{"formula": "clean TiN(100)", "case": "reaction C6H18NSi2* → CH3* + C5H15NSi2* at a full inhibitor layer of hexamethyldisilazane (bound by SiMe3(NHSiMe3) → Si2C6H18N* + ½ H2; 1.7 per nm²), 1.78 nm² supercell", "xc": "rev-vdW-DF2//r2SCAN+rVV10", "remark": "r2SCAN+rVV10 missed its lab check on layers' densities and losses; the products may lie far above their lowest places", "reaction energy ΔE, products in the adsorbed state [eV]": 0.90}
{"formula": "non-crystalline HfO₂ with 6.7 surface OH groups per square nanometer", "case": "reaction C6H6O3P* + H* → C6H6 + HO3P* at a full inhibitor layer of phenylphosphonic acid (bound by PhPO3H2 + OH* → PC6H5O3* + H* + H2O; 3.3 per nm²), 1.19 nm² supercell", "xc": "rev-vdW-DF2//r2SCAN+rVV10", "remark": "r2SCAN+rVV10 missed its lab check on layers' densities and losses; one patch of a glass that a learned potential made; other bonds change too", "reaction energy ΔE, products in the adsorbed state [eV]": 1.93, "reaction energy after desorption of the gaseous product [eV]": 2.37, "byproduct desorption energy, E_des [eV]": 0.45}